Simulation summary

We ran PBEsol on B2 IrAl (Pm-3m) (at 2 GPa) and found that its ρ(300 K) is 3.3 micro-ohm cm.

When W (biaxially strained by +2% in the (111) plane, cell otherwise fixed) is calculated with r2SCAN, the ρ(300 K) is 6.1 micro-ohm cm. Experimentally, unstrained W (Im-3m) has a resistivity of 5.5 μΩ cm (bulk value).